Simulation summary

According to PBE, the (11-20) surface plane of VSiC<sub>2</sub> (R3m) (t<sub>film</sub> = 4.6 Å) has a density of states within about 0.2 eV of the Fermi level of 0.400 states/eV per atom.
At the r²SCAN level, the (100) surface plane of La<sub>3</sub>Sn<sub>7</sub> (Cmmm) (t<sub>film</sub> = 6.8 Å) shows a density of states within about 0.2 eV of the Fermi level of 0.562 states/eV per atom.
At the WC level, the (110) surface of Pt3Cu (Pmmm) (4.5 Å film) shows a density of states within about 0.2 eV of the Fermi level of 1.503 states/eV per atom.
At the PW91 level, the (11-20) surface plane of AgAl (R-3m) (t<sub>film</sub> = 8.9 Å) shows a density of states within about 0.2 eV of the Fermi level of 0.415 states/eV per atom.